DFT results

PdAlCrO6 (space group P42nm, #102), temp. 600 K by r2SCAN => frequency below which heat is carried in 100 nm grains (50%) 128 cm-1, frequency below which heat is carried in 100 nm grains (90%) 303 cm-1
LaCuSeS (space group P21/c, #14), temp. 300 K by r2SCAN => frequency below which heat is carried in 100 nm grains (50%) 41 cm-1, frequency below which heat is carried in 100 nm grains (90%) 164 cm-1
sulvanite-type Cu3NbS4, temp. 600 K by r2SCAN => frequency below which heat is carried in 100 nm grains (50%) 52 cm-1, frequency below which heat is carried in 100 nm grains (90%) 94 cm-1
GeSbS (space group Pnna, #52), temp. 300 K by r2SCAN+rVV10 => frequency below which heat is carried in 100 nm grains (50%) 36 cm-1, frequency below which heat is carried in 100 nm grains (90%) 108 cm-1